{"formula": "amorphous InGaZnO4 cooled from the melt at 270 K/ps", "case": "O atom (bonded to 1 In and 2 Zn at 1.91 to 2.03 Å), defect-free, quenched sample 3", "xc": "r2SCAN with semicore states", "remark": "such values missed their lab check; a learned potential made the glass", "C_Q(¹⁷O) [MHz]": 4.65}